We ran DFT (r2SCAN) on gallium(II) oxide (GaO) (F-43m) and found that its heat of formation is -1.07 eV atom⁻¹.
We ran TASK on Br2 Cl1 Na3 (Cmcm) and found that its hole effective mass (harmonic mean over directions) is 1.681 m₀.
When Pd1 Y1 (Cmcm) is calculated with DFT (r2SCAN), the calculated energy gap is 0.00 eV.
When antiperovskite Mn<sub>3</sub>SnN (Pm-3m) is calculated with PBEsol+DMFT, the maximum long-time d-shell magnetic moment in the paramagnetic phase is 3.137 μ_B and the max. instantaneous d moment is 3.397 μ_B.
We ran DFT (r2SCAN) on K1 Sc1 Te2 (P6<sub>3</sub>/mmc) and found that its mean atomic volume is 32.7 Å3/atom.
We ran DFT-PBEsol on Ba3PtAu2P3 (R32) and found that its heat of formation is -0.99 eV atom⁻¹.
When AlS (Fmm2) is calculated with DFT (LDA) (remark: without LO-TO splitting), the highest-frequency Γ mode without LO–TO splitting is 507 cm⁻¹.
We ran DFT-PBEsol on Ga1 In1 Zn1 (P4/nmm) and found that its lowest zone-center optical phonon frequency (negative if imaginary) is 44.25 cm⁻¹.